First-principles data

N on As's site next to interstitial H in zinc-blende GaAs [F-43m] (charge 0, spin 1/2, about C3v symmetry, nucleus: As with 4 Ga at 2.45 to 2.46 Å, 10.3 Å from the atom with the most spin, mean of 3 alike) was studied in DD-PBE0 on HSE06 geometries, where its ⁷⁵As NQCC equals 1.92 MHz and its site spin magnetisation (Voronoi-cell integration) equals 0.002 electrons.